Relaxed structures from a DFT study of C2H5 adsorbed on Al-terminated NiAl(100)

They can include metastable forms and reference structures, such as a clean host or a free molecule. Learned potentials proposed many of the starting structures, and made any amorphous part.

A slab (Al48C2H5Ni36), relaxed in rev-vdW-DF2 with the first 48 atoms held:
91
Lattice="10.3862 0 0 -3.9947 9.5872 0 0 0 25" pbc="T T F"
Al 1.997 0.4 6
Al 5.992 1.198 6
Al -0.399 1.997 6
Al 3.595 2.796 6
Al 7.59 3.595 6
Al 1.198 4.394 6
Al 5.193 5.193 6
Al -1.198 5.992 6
Al 2.796 6.791 6
Al 6.791 7.59 6
Al 0.399 8.389 6
Al 4.394 9.188 6
Ni 0 0 7.44
Ni 3.995 0.799 7.44
Ni 7.989 1.598 7.44
Ni 1.598 2.397 7.44
Ni 5.593 3.196 7.44
Ni -0.799 3.995 7.44
Ni 3.196 4.794 7.44
Ni 7.19 5.593 7.44
Ni 0.799 6.392 7.44
Ni 4.794 7.19 7.44
Ni -1.598 7.989 7.44
Ni 2.397 8.788 7.44
Al 1.997 0.4 8.881
Al 5.992 1.198 8.881
Al -0.399 1.997 8.881
Al 3.595 2.796 8.881
Al 7.59 3.595 8.881
Al 1.198 4.394 8.881
Al 5.193 5.193 8.881
Al -1.198 5.992 8.881
Al 2.796 6.791 8.881
Al 6.791 7.59 8.881
Al 0.399 8.389 8.881
Al 4.394 9.188 8.881
Ni 0 0 10.321
Ni 3.995 0.799 10.321
Ni 7.989 1.598 10.321
Ni 1.598 2.397 10.321
Ni 5.593 3.196 10.321
Ni -0.799 3.995 10.321
Ni 3.196 4.794 10.321
Ni 7.19 5.593 10.321
Ni 0.799 6.392 10.321
Ni 4.794 7.19 10.321
Ni -1.598 7.989 10.321
Ni 2.397 8.788 10.321
Al 5.997 1.197 11.748
Al 1.996 0.374 11.777
Al -0.399 2.02 11.779
Al 3.591 2.8 11.756
Al 7.6 3.611 11.775
Al 1.195 4.396 11.784
Al 5.214 5.203 11.778
Al -1.202 5.995 11.794
Al 2.773 6.781 11.778
Al 6.79 7.59 11.784
Al 0.388 8.373 11.776
Al 4.403 9.183 11.765
Ni 4.016 0.806 13.199
Ni 7.983 1.59 13.214
Ni 1.623 2.365 13.235
Ni 5.587 3.178 13.198
Ni 2.397 8.801 13.209
Ni -0.017 0.049 13.273
Ni -0.812 4.058 13.33
Ni 3.235 4.785 13.253
Ni 7.251 5.606 13.339
Ni 0.741 6.375 13.321
Ni 4.736 7.187 13.257
Ni -1.595 7.932 13.343
Al 2.024 0.386 14.606
Al 5.992 1.199 14.618
Al -0.406 2.038 14.622
Al 3.617 2.778 14.615
Al 7.551 3.547 14.596
Al 1.25 4.355 14.596
Al 5.222 5.181 14.614
Al 2.756 6.79 14.622
Al 6.725 7.623 14.572
Al 0.429 8.433 14.603
Al 4.369 9.2 14.619
Al -1.191 5.995 14.867
C -1.244 5.946 16.88
H -1.594 4.936 17.163
H -0.203 6.013 17.246
H 7.23 6.973 17.205
H -1.735 8.024 17.376
C -2.107 7.004 17.567
H -2.155 6.869 18.66

A slab (Al48C2H5Ni36), relaxed in rev-vdW-DF2 with the first 48 atoms held:
91
Lattice="10.3862 0 0 -3.9947 9.5872 0 0 0 25" pbc="T T F"
Al 1.997 0.4 6
Al 5.992 1.198 6
Al -0.399 1.997 6
Al 3.595 2.796 6
Al 7.59 3.595 6
Al 1.198 4.394 6
Al 5.193 5.193 6
Al -1.198 5.992 6
Al 2.796 6.791 6
Al 6.791 7.59 6
Al 0.399 8.389 6
Al 4.394 9.188 6
Ni 0 0 7.44
Ni 3.995 0.799 7.44
Ni 7.989 1.598 7.44
Ni 1.598 2.397 7.44
Ni 5.593 3.196 7.44
Ni -0.799 3.995 7.44
Ni 3.196 4.794 7.44
Ni 7.19 5.593 7.44
Ni 0.799 6.392 7.44
Ni 4.794 7.19 7.44
Ni -1.598 7.989 7.44
Ni 2.397 8.788 7.44
Al 1.997 0.4 8.881
Al 5.992 1.198 8.881
Al -0.399 1.997 8.881
Al 3.595 2.796 8.881
Al 7.59 3.595 8.881
Al 1.198 4.394 8.881
Al 5.193 5.193 8.881
Al -1.198 5.992 8.881
Al 2.796 6.791 8.881
Al 6.791 7.59 8.881
Al 0.399 8.389 8.881
Al 4.394 9.188 8.881
Ni 0 0 10.321
Ni 3.995 0.799 10.321
Ni 7.989 1.598 10.321
Ni 1.598 2.397 10.321
Ni 5.593 3.196 10.321
Ni -0.799 3.995 10.321
Ni 3.196 4.794 10.321
Ni 7.19 5.593 10.321
Ni 0.799 6.392 10.321
Ni 4.794 7.19 10.321
Ni -1.598 7.989 10.321
Ni 2.397 8.788 10.321
Al 5.997 1.197 11.748
Al 1.996 0.374 11.777
Al -0.399 2.02 11.779
Al 3.591 2.8 11.756
Al 7.6 3.611 11.774
Al 1.195 4.396 11.784
Al 5.214 5.203 11.779
Al -1.201 5.994 11.794
Al 2.773 6.781 11.778
Al 6.79 7.59 11.785
Al 0.388 8.373 11.776
Al 4.403 9.184 11.764
Ni 4.015 0.806 13.2
Ni 7.983 1.59 13.213
Ni 1.623 2.365 13.234
Ni 5.587 3.178 13.199
Ni 2.397 8.802 13.208
Ni -0.017 0.048 13.274
Ni -0.812 4.058 13.331
Ni 3.236 4.785 13.254
Ni 7.251 5.605 13.339
Ni 0.741 6.375 13.321
Ni 4.736 7.187 13.255
Ni -1.595 7.933 13.343
Al 2.024 0.385 14.605
Al 5.992 1.199 14.618
Al -0.406 2.037 14.622
Al 3.617 2.778 14.615
Al 7.552 3.546 14.596
Al 1.25 4.355 14.596
Al 5.223 5.183 14.614
Al 2.756 6.79 14.622
Al 6.726 7.622 14.573
Al 0.43 8.432 14.602
Al 4.369 9.2 14.62
Al -1.192 5.995 14.867
C -1.24 5.942 16.88
H -1.621 4.942 17.16
H -0.196 5.974 17.242
H 7.268 7.025 17.221
H -1.667 8.034 17.381
C -2.066 7.024 17.574
H -2.109 6.889 18.668

A slab (Al48C2H5Ni36), relaxed in rev-vdW-DF2 with the first 48 atoms held:
91
Lattice="10.3862 0 0 -3.9947 9.5872 0 0 0 25" pbc="T T F"
Al 1.997 0.4 6
Al 5.992 1.198 6
Al -0.399 1.997 6
Al 3.595 2.796 6
Al 7.59 3.595 6
Al 1.198 4.394 6
Al 5.193 5.193 6
Al -1.198 5.992 6
Al 2.796 6.791 6
Al 6.791 7.59 6
Al 0.399 8.389 6
Al 4.394 9.188 6
Ni 0 0 7.44
Ni 3.995 0.799 7.44
Ni 7.989 1.598 7.44
Ni 1.598 2.397 7.44
Ni 5.593 3.196 7.44
Ni -0.799 3.995 7.44
Ni 3.196 4.794 7.44
Ni 7.19 5.593 7.44
Ni 0.799 6.392 7.44
Ni 4.794 7.19 7.44
Ni -1.598 7.989 7.44
Ni 2.397 8.788 7.44
Al 1.997 0.4 8.881
Al 5.992 1.198 8.881
Al -0.399 1.997 8.881
Al 3.595 2.796 8.881
Al 7.59 3.595 8.881
Al 1.198 4.394 8.881
Al 5.193 5.193 8.881
Al -1.198 5.992 8.881
Al 2.796 6.791 8.881
Al 6.791 7.59 8.881
Al 0.399 8.389 8.881
Al 4.394 9.188 8.881
Ni 0 0 10.321
Ni 3.995 0.799 10.321
Ni 7.989 1.598 10.321
Ni 1.598 2.397 10.321
Ni 5.593 3.196 10.321
Ni -0.799 3.995 10.321
Ni 3.196 4.794 10.321
Ni 7.19 5.593 10.321
Ni 0.799 6.392 10.321
Ni 4.794 7.19 10.321
Ni -1.598 7.989 10.321
Ni 2.397 8.788 10.321
Al -0.404 1.998 11.748
Al 2.002 0.396 11.756
Al 5.991 1.176 11.779
Al 3.597 2.821 11.777
Al 7.581 3.599 11.764
Al 1.21 4.41 11.776
Al 5.194 5.193 11.785
Al -1.175 6.003 11.778
Al 2.8 6.788 11.794
Al 6.77 7.58 11.779
Al 0.403 8.387 11.784
Al 4.384 9.172 11.775
Ni 0.005 0.018 13.199
Ni 3.969 0.831 13.234
Ni 7.996 1.606 13.214
Ni 1.577 2.39 13.2
Ni -0.8 3.981 13.208
Ni 5.609 3.148 13.273
Ni 3.193 4.85 13.344
Ni 7.247 5.596 13.255
Ni 0.856 6.408 13.321
Ni 4.733 7.177 13.34
Ni -1.638 7.998 13.255
Ni 2.41 8.724 13.332
Al 1.975 0.418 14.616
Al 5.998 1.158 14.621
Al -0.4 1.997 14.618
Al 3.569 2.81 14.605
Al 7.615 3.583 14.619
Al 1.168 4.35 14.602
Al 5.259 5.16 14.575
Al -1.158 5.992 14.621
Al 6.761 7.6 14.615
Al 0.348 8.428 14.595
Al 4.433 9.236 14.596
Al 2.789 6.787 14.868
C 2.834 6.84 16.88
H 4.693 5.726 17.226
H 1.788 6.824 17.24
H 3.23 7.834 17.162
H 3.226 4.742 17.383
C 3.641 5.745 17.578
H 3.682 5.881 18.672
